Simulation summary

Crystal, Space group, Method, K0 [GPa]
SnPbGeSi, "I2_12_12_1, no. 24", PET-OMAD-S (machine-learned potential), 49